CdBr2 (P63mc), sheet, 1 layer; vdW-DF-cx; ionization potential: 7.31 eV
NiTaO4 (I41md), (110) surface, 9.3 Å film; SOGGA; ionization potential: 7.17 eV
SrCu₁₂ (C2/m), neutral Cu vacancy defect (Vac_{Cu}) (12-fold site), 26-site supercell, μ_Cu at the Cu-rich limit; r2SCAN+rVV10+SOC (remark: doubtful: it includes the strain energy of another functional's geometry); formation energy: 1.01 eV
AgBiOS (P4/nmm); rev-vdW-DF2; volume: 17.8 Å³ per atom
Nb4IrPd3Si4 (Pm), Mo substituting for Nb (site 3 of 4), 1 in 8; PBEsol; density of states within about 0.4 eV of the Fermi level: 0.544 states/eV per atom
Zn₂SnSe₄ (P-42m); PET-MAD-S 1.6 (machine-learned potential); shear modulus (Hill average): 24.58 GPa; Young's modulus (Hill average): 61.69 GPa; elastic constant C11: 61.31 GPa; elastic constant C12: 27.48 GPa; elastic constant C13: 34.27 GPa; elastic constant C33: 63.96 GPa
InSe₃ (P1); optB88-vdW (remark: doubtful); hole mass (harmonic mean over directions): 0.932 m_e
Hf3Cu (P4/mmm); PBEsol; lowest optical phonon at the zone centre (negative if imaginary): 80.11 cm⁻¹
tetragonal YC2 (I4/mmm), Ge substituting for C, 1 in 16; OFR2; density of states within about 0.4 eV of the Fermi level: 0.271 states/eV per atom
In₃SeF₇, neutral F vacancy defect (Vac_{F}) (site 1 of 3) in a sheet, relative to the pure elements, supercell of 33 atoms; LDA; formation energy: 4.86 eV
InSbS (C2/m), two-dimensional crystal, 1 ML; PET-OMat-S+D3(BJ) (machine-learned potential); formation energy: -0.22 eV per atom
La3Te2S (P-3m1), P substituting for Te, 1 in 8; BEEF-vdW (remark: doubtful: it includes the strain energy of another functional's geometry); substitution energy: -0.33 eV
ordered Mg₀.₅Hg₀.₅S (Pmc2₁), neutral Mg vacancy defect (Vac_{Mg}), relative to the pure elements, supercell of 32 atoms; r²SCAN; formation energy: 6.16 eV
CoAl3 (P42/mnm), (100) surface, 12.4 Å film; HSE06 (remark: doubtful: it includes the strain energy of another functional's geometry); surface energy: 2.13 J/m²
NbNi₂Si₂ (I4/mmm), (100) slab, 7.2 Å thick film; HSE06 (remark: doubtful: it includes the strain energy of another functional's geometry); surface energy: 2.64 J/m²
MgRu₂Al₃ (P4/mmm), (110) slab, 8.7 Å thick film; r²SCAN; work function: 4.41 eV
Cs₂VCl₄Br₂ (I4/mmm), Rb-for-Cs substitution (Rb_{Cs}), 1/8 substitution; r²SCAN; lattice constant a: 7.414 Å; lattice constant c: 10.36 Å; mean distance from the doped site to its 12 nearest neighbours: 3.664 Å; change in volume per atom: -0.383 %
CaCu₂Zn₂ (I4/mmm); SevenNet-0 (machine-learned potential); elastic constant C44: 15.57 GPa; Poisson's ratio (Hill average): 0.388; longitudinal speed of sound in a polycrystal: 3.804 km/s; transverse speed of sound in a polycrystal: 1.625 km/s; elastic Debye temperature: 209.0 K
Al₆C₃N₂ (R-3m), Si-for-Al substitution (Si_{Al}) (next to 1 C and 3 N), 1/24 substitution; HSEsol; computed widest gap near the Fermi level: 0.496 eV; computed gap between filled and empty levels: 0.000 eV
In3GaSe2S2 (Cm), Bi substituting for Se (next to 1 Ga and 2 In), 1 in 6; TASK; net spin moment of the cell: 1 μB; largest spin moment on one atom: 0.357 μB
Cd3SnS4 (P4/mmm), Sb substituting for S (next to 5 Cd and 1 Sn), 1 in 16; PBEsol; substitution energy: 1.76 eV
SrAuSbTe3 (P21/m), (010) surface, 6.6 Å film; HSE12; ionization potential: 4.98 eV
Ba₂CaTaO₆ (C2/m), (010) slab, 8.9 Å thick film; SevenNet-l3i5 (machine-learned potential); surface energy: 0.91 J/m²
Mg₂Cd₂ZnS₅ (Imm2), (100) slab, 8.0 Å thick film; r2SCAN+D3(BJ)-ATM; ionization potential: 6.35 eV